Calculated properties

At the HSE06 level, Be₂TeSe (Pna2₁) shows a net magnetization of 0.00 μB per atom.
According to HSE06+D3, Gd₂SnI₂ (P3̄m1) has a net magnetization of 0.00 μB per atom.
At the PBE level, YCo₂B₂ (I4/mmm) shows a net magnetization of 0.00 μB per atom.
According to r²SCAN, PdPtCu (P-3m1) (remark: the magnetic order is undecided) has a net magnetization of 0.08 μB per atom.
At the r²SCAN level, KLiY2O4 (P2/m) shows a net magnetization of 0.00 μB per atom.
At the r²SCAN level, C15 ThRu₂ (remark: the magnetic order is undecided) shows a net magnetization of 0.15 μB per atom.
According to r²SCAN+rVV10, Ba2Mg(O2)3 (C2/c) has a net magnetization of 0.00 μB per atom.
At the r²SCAN+rVV10 level, Pd2Pb2Ge (Pnnm) shows a net magnetization of 0.00 μB per atom.
At the r²SCAN+rVV10 level, zinc-blende ZnPo shows a net magnetization of 0.00 μB per atom.
According to r²SCAN+rVV10, Ba₂Pt₂BCl₂ (I4/mmm) has a net magnetization of 0.00 μB per atom.
According to r²SCAN, Y₄Mg₄H (P4/mmm) has a net magnetization of 0.00 μB per atom.
According to r²SCAN, TbOs₂Si₂ (I4/mmm) (remark: 4f moments left out) has a net magnetization of 0.00 μB per atom.
According to r²SCAN, TlAlCr₂O₈ (C2/m) has a net magnetization of 0.00 μB per atom.
According to r²SCAN, Rb₂PtH₆ (P3̄m1) has a net magnetization of 0.00 μB per atom.
According to r²SCAN, SrPtAl (Pnma) has a net magnetization of 0.00 μB per atom.
At the r²SCAN level, SrCaSn (Pnma) shows a net magnetization of 0.00 μB per atom.